Calculated properties

amorphous In-Zn oxide (In:Zn = 5:1), O atom (bonded to 2 In and 2 Zn; 2.61 Å from the defect) at an O vacancy (charge +2; the missing O was bonded to 2 In and 1 Zn; nearest metals Zn at 2.3 Å, In at 2.3 Å, In at 2.5 Å, Zn at 3.0 Å and Zn at 3.1 Å) by HSE06 on r²SCAN geometries (remark: such values missed their lab check; a learned potential made the glass) → quadrupole coupling C_Q of ¹⁷O 1.53 MHz
a-Ga-Zn-O (cation ratio Ga:Zn = 1:1), metal atom (of those within 4 Å) whose 1s level changes most at interstitial H (charge +1) by HSE06 on r²SCAN geometries (remark: such values missed their lab check; a learned potential made the glass; some sites include a lasting rearrangement of the glass) → size of the quadrupole coupling C_Q of ⁷¹Ga (highest of 18 sites where that is Ga) 29.0 MHz, scatter (1σ) of the size of the quadrupole coupling C_Q of ⁷¹Ga (over 18 sites where that is Ga) 7.1 MHz, size of the quadrupole coupling C_Q of ⁷¹Ga (mean over the 14 sites where it's bonded to 4 O) 15.7 MHz, size of the quadrupole coupling C_Q of ⁷¹Ga (mean over the 4 sites where it's bonded to 5 O) 20.5 MHz
B4 zinc monoxide, sodium-silicon pair (Na_Zn–Si_Zn), defect charge +1, C1 point symmetry by r²SCAN → mean distance from Si to 4 O neighbours (for the defect's Si) 1.658 Å, net spin moment 0 μB
thermal ALD of Cu on Cu(111) from Cu(hfac)(vtms), then H2O2, doses: 10 Pa for 2 s then 100 Pa for 10 s, with 5 s purges, hfac: hexafluoroacetylacetonate, vtms: vinyltrimethylsilane, SiC5H12 by a mean-field microkinetic model on optB88-vdW//rev-vdW-DF2 (worse than guessing on published processes) (remark: this model missed its lab check; a ligand's loss in the gas isn't simulated, so a lack of growth or a window may be false; the model has no sink for the precursor's carbon, so any that stays limits growth; saturation is unsure, as dense layers rebuild the surface; self-limited growth) → net Cu growth per cycle (300 °C) 1.7 atoms/nm², net Cu growth per cycle (400 °C) 1.6 atoms/nm²
β-phase Si3N4(0001) with NH2 at 6.0 and NH at 6.0 per nm², following replacement of 6.0 NH2 per nm² with Cl, one impact of a neutral 25 eV Ar atom, normal-incidence trajectory, lateral offset 0.08 Å from H (0.7 Å above top) and 0.49 Å from N (0.1 Å below top), T = 0 K by RPBE on r²SCAN geometries (remark: not checked against measurements; one trajectory, not a mean) → lasting energy change (of the relaxed slab and whatever left it, at rest, over the untouched slab and the free projectile) 1.88 eV
c-elemental silicon, antimony-carbon pair (Sb_Si–C_i), most favourable atomic arrangement for each defect charge by r²SCAN → lowest principal value of the elastic dipole (positive if it expands the crystal) (charge +1, Fermi level at the valence band top) 3.6 eV, middle principal value of the elastic dipole (positive if it expands the crystal) (charge +1, Fermi level at the valence band top) 11.5 eV, highest principal value of the elastic dipole (positive if it expands the crystal) (charge +1, Fermi level at the valence band top) 22.6 eV
gaseous ZrMeF, name: fluoro(methyl)zirconium by binary-encounter-Bethe (BEB) theory on G0W0 levels//ωB97X-D3(BJ) (remark: not checked against measurements; a ground state's spin is unsure) → total electron-impact ionization cross section at 50 eV 10.1 Å², total electron-impact ionization cross section at 70 eV 10.4 Å², total electron-impact ionization cross section at 100 eV 10.1 Å², total electron-impact ionization cross section at 200 eV 7.99 Å², total electron-impact ionization cross section at 500 eV 4.74 Å², total electron-impact ionization cross section at 1000 eV 2.89 Å²
Al(acac)Cl adsorbed on Al-terminated Ni2Al3(10-11), acac: acetylacetonate by RPBE//rev-vdW-DF2 (remark: the same calculation in rev-vdW-DF2 missed its lab check) → formation energy (against Al(s), CH4(g), H2O(g), HCl(g) and H2(g)) 2.55 eV
H diffusion along the coherent interface of Rh(111) with Ru(0001), 1:1 surface cells in registry, relative rotation 0°, ruthenium strained by -0.6% and -0.6% by RPBE (remark: the same calculation in r2SCAN missed its lab check; an idealized interface) → migration barrier of the interstitial H (along [-101]) 0.34 eV, migration barrier of the interstitial H (along [1-21]) 0.34 eV
EtCOOH adsorbed on bare monoclinic HfO2(-111), adsorbed without dissociation, 0.76/nm² by RPBE-D3//r²SCAN+rVV10 (remark: at best metastable, as a reacted form is lower in r2SCAN+rVV10; a bond of the surface opens) → adsorption energy (negative if bound) -1.27 eV
bare Ir(111), surface Ir atom (bonded to H and 9 Ir; 0.1 Å above the adsorbate-free surface's top heavy atom) beside the adsorbed product of the step Et* → CH2=CH2* + H* (earlier: Et is adsorbed alone), coverage 0.98 per nm² by PBEsol ΔSCF on r²SCAN+rVV10 geometries (remark: the product may have lower forms) → core-level Ir 4f7/2 binding energy (from the Fermi level, calibrated to one measured line) 60.53 eV, core-level Ir 4f7/2 binding-energy shift (relative to the substrate's own line) -0.27 eV
bare rutile TiO2(110), reaction NH3 → NH2* + H* (dissociative adsorption), 1.15 nm² cell by rev-vdW-DF2//r²SCAN+rVV10 (remark: not checked against measurements; sensitive to the slab's thickness) → adsorption energy before reaction (negative if bound) -1.28 eV, reaction energy (from the separated reactants to the product) -0.54 eV
intermediate in the aqueous cleavage of the Si-Br bond of Si(SiH3)3-Br (a cluster model of silicon after a halogen's etch) by acid hydrolysis with H3O⁺, 1 further explicit water, etchant at 1 mol/L, associative path; at this point: adduct by ωB97M-V/SMD//B3LYP-D4 → Si-Br Wiberg bond order (bond to the leaving group) 0.40, intrinsic atomic orbital charge on the central Si 0.25 e, intrinsic atomic orbital charge on the leaving Br -0.51 e, Si-O Wiberg bond order (new bond) 0.33
zinc-blende gallium monoarsenide, nitrogen interstitial, charge 0, C2v symmetry, local vibrational mode: the highest of 3, mainly a stretch of As-N by HSE06 at r²SCAN's lattice → harmonic wavenumber (64-site cell, one k-point) 780 cm-1
a-In-Zn-O (cation ratio In:Zn = 2:1), O atom (bonded to 3 In and 1 Zn at 2.10 to 2.27 Å), defect-free quenched configuration #5 by LAK on r²SCAN geometries (remark: such values missed their lab check; a learned potential made the glass) → quadrupole coupling C_Q of ¹⁷O 2.48 MHz
zinc-blende InP (F-43m), vacancy of P next to interstitial H, charge +1, spin 1/2, about Cs symmetry, nucleus: In with 4 P at 2.56 to 2.57 Å, 4.26 Å from the atom with the most spin by r²SCAN on HSE06 geometries (remark: this charge is never the stable one; the isotropic part lacks core polarization; in a test radical the isotropic part was over 25% off the all-electron value) → isotropic ¹¹⁵In hyperfine coupling a 120 MHz, axial ¹¹⁵In hyperfine coupling b (A∥ = a + 2b) 6.19 MHz